Computed values

PET-OMAD-S (machine-learned potential) gives ordered Sn0.2Si0.8C in I-4m2 (+3% biaxial strain in the (100) plane, other dimensions held) an energy relative to the unstrained cell of 30.04 meV/atom and a mean in-plane stress, positive in tension of 13.31 GPa. PET-OMat-S (machine-learned potential) gives W2TiVO8 in Immm (-2.4% biaxial strain in the (001) plane) (remark: not the ground state; doubtful: it relaxed to a cell whose proportions differ from the given one's by over 8%) an energy relative to the unstrained cell of 22.55 meV/atom and a mean in-plane stress, positive in tension of -13.62 GPa. DFT (PBE) gives alpha-NaAlO2 in R-3m (-1.2% biaxial strain in the (0001) plane) an energy relative to the unstrained cell of 3.760 meV/atom and a mean in-plane stress, positive in tension of -4.922 GPa. GFN1-xTB (tight binding) gives wurtzite gallium(III) arsenide in P6_3mc (-1.5% biaxial strain in the (0001) plane) an energy relative to the unstrained cell of 4.285 meV/atom and a mean in-plane stress, positive in tension of -1.989 GPa. MACE-MPA-0 (machine-learned potential) gives K4CrPtF12 in R-3m (+1.5% biaxial strain in the (0001) plane, other dimensions held) an energy relative to the unstrained cell of 0.679 meV/atom and a mean in-plane stress, positive in tension of 0.395 GPa. PET-MAD-S 1.6 (machine-learned potential) predicts that aluminium tantalate in Pbcn (+0.5% biaxial strain in the (010) plane) has an energy relative to the unstrained cell of 0.685 meV/atom and a mean in-plane stress, positive in tension of 2.214 GPa. DFT (PBEsol) gives Ti5Mo2C3N4 in Imm2 (+3% biaxial strain in the (100) plane) an energy relative to the unstrained cell of 31.95 meV/atom and a mean in-plane stress, positive in tension of 16.86 GPa. DFT (PBEsol) predicts that Li4NbO4 in I4/m (+0.5% biaxial strain in the (001) plane) has an energy relative to the unstrained cell of 0.201 meV/atom and a mean in-plane stress, positive in tension of 0.701 GPa. DFT (PBEsol) gives costibite CoSbS in Pmn21 (-3% biaxial strain in the (100) plane, other dimensions held) an energy relative to the unstrained cell of 33.32 meV/atom and a mean in-plane stress, positive in tension of -11.45 GPa. rigid-ion Morse (force field) gives Ba2ZrTiO6 in P4/mmm (+2% uniaxial strain along [001], other dimensions held) an energy relative to the unstrained cell of 4.844 meV/atom and a uniaxial stress, positive in tension of 5.421 GPa. r2SCAN meta-GGA predicts that CaCdZn10 in P6/mmm (+2.4% uniaxial strain along [11-20]) (remark: doubtful) has an energy relative to the unstrained cell of -0.570 meV/atom. MACE-MPA-0 (machine-learned potential) gives copper monosulfide in P4_2/mmc (+1% uniaxial strain along [110], other dimensions held) an energy relative to the unstrained cell of 0.382 meV/atom and a uniaxial stress, positive in tension of 0.683 GPa. PET-OMat-S (machine-learned potential) predicts that BaCaRe2H18 in P-3m1 (+3.6% uniaxial strain along [0001]) has an energy relative to the unstrained cell of 2.355 meV/atom and a uniaxial stress, positive in tension of 2.313 GPa. PET-MAD-S 1.6 (machine-learned potential) gives ordered Hf0.5Zr0.5O2 in Pc (-3% biaxial strain in the (001) plane) an energy relative to the unstrained cell of 31.18 meV/atom and a mean in-plane stress, positive in tension of -15.47 GPa. PET-OMAD-S (machine-learned potential) gives PtPd2NiGe4 in Pm (-4.5% biaxial strain in the (001) plane, other dimensions held) an energy relative to the unstrained cell of 71.83 meV/atom and a mean in-plane stress, positive in tension of -18.92 GPa. PET-OMat-S (machine-learned potential) gives GeSc2Se2Te2 in I-4m2 (-0.8% biaxial strain in the (001) plane) an energy relative to the unstrained cell of 1.543 meV/atom and a mean in-plane stress, positive in tension of -1.168 GPa. MEAM (force field) predicts that LiMg7 in P-6m2 (+0.5% biaxial strain in the (0001) plane) has an energy relative to the unstrained cell of 0.233 meV/atom and a mean in-plane stress, positive in tension of 0.324 GPa. DFT (PBEsol) predicts that In2AlP2As in Cm (-2% uniaxial strain along [010]) has an energy relative to the unstrained cell of 2.948 meV/atom and a uniaxial stress, positive in tension of -1.929 GPa. PET-OMat-S (machine-learned potential) predicts that Au3In4Sn2 in P-3m1 (+0.75% uniaxial strain along [0001]) has an energy relative to the unstrained cell of 0.153 meV/atom and a uniaxial stress, positive in tension of 0.267 GPa. PET-MAD-S 1.6 (machine-learned potential) gives In3GaP2As2 in P-4m2 (+3% shear strain between [100] and [001]) an energy relative to the unstrained cell of 3.020 meV/atom and a shear stress of 1.258 GPa. DFT (PBEsol) gives W2MoSi6 in C222 (+1% biaxial strain in the (001) plane) an energy relative to the unstrained cell of 3.467 meV/atom and a mean in-plane stress, positive in tension of 4.176 GPa. PET-OMat-S+D3(BJ) (machine-learned potential) gives Ta3SbO10 in Pm (+2.25% uniaxial strain along [010], other dimensions held) an energy relative to the unstrained cell of 13.17 meV/atom and a uniaxial stress, positive in tension of 13.29 GPa. Stillinger-Weber (force field) gives ordered Cd0.2Zn0.8S in R3m (+3% shear strain between [0001] and [1-100]) an energy relative to the unstrained cell of 1.512 meV/atom and a shear stress of 0.797 GPa. DFT (PBEsol) gives LiAgGa2S4 in I-42m (-1.2% biaxial strain in the (001) plane) an energy relative to the unstrained cell of 1.654 meV/atom and a mean in-plane stress, positive in tension of -1.056 GPa. GFN1-xTB (tight binding) predicts that GaP in R-3m (-2.4% biaxial strain in the (10-10) plane) has an energy relative to the unstrained cell of 11.33 meV/atom and a mean in-plane stress, positive in tension of -3.301 GPa. DFT (PBEsol) gives a two-dimensional (2D) nanosheet of tin(II) sulfide (+3.2% uniaxial strain along a shortest lattice vector, other dimensions held) an energy relative to the unstrained cell of 5.661 meV/atom and a uniaxial stress, positive in tension of 1.353 N/m. DFT-LDA predicts that rutile titania (-1.5% biaxial strain in the (110) plane) has an energy relative to the unstrained cell of 10.14 meV/atom and a mean in-plane stress, positive in tension of -10.55 GPa. DFT (PBE) gives Ba3HfTi2O9 in Pmm2 (-0.8% uniaxial strain along [010]) an energy relative to the unstrained cell of 0.685 meV/atom and a uniaxial stress, positive in tension of -1.856 GPa. MACE-MPA-0 (machine-learned potential) predicts that ordered Sn0.25Si0.75C in P-43m (+1.6% uniaxial strain along [111]) has an energy relative to the unstrained cell of 3.338 meV/atom and a uniaxial stress, positive in tension of 5.689 GPa. MACE-MPA-0+D3(BJ) (machine-learned potential) predicts that HfSn3S8 in C2/m (+0.5% biaxial strain in the (100) plane) has an energy relative to the unstrained cell of 0.588 meV/atom and a mean in-plane stress, positive in tension of 0.845 GPa. bond-order (force field) predicts that zinc telluride in P6_422 (+2.25% biaxial strain in the (0001) plane) (remark: doubtful: it relaxed to a cell whose proportions differ from the given one's by over 8%) has an energy relative to the unstrained cell of 5.708 meV/atom and a mean in-plane stress, positive in tension of 1.598 GPa. DFT (PBE) gives SrPbTi2O6 in I-42m (+0.75% biaxial strain in the (110) plane) an energy relative to the unstrained cell of 1.199 meV/atom and a mean in-plane stress, positive in tension of 2.312 GPa.